First-principles data

* tetragonal ZrHfN₂ (P4/mmm), neutral Zr-on-Hf antisite defect (Zr_{Hf}), under -0.8% of biaxial strain in the (001) plane, 32-atom cell: GGA-PBEsol DOS within ~0.4 eV of EF 0.294 states/eV per atom
* Pd2Si (P-62m): GGA-PBE DOS within ~0.4 eV of EF 0.218 states/eV per atom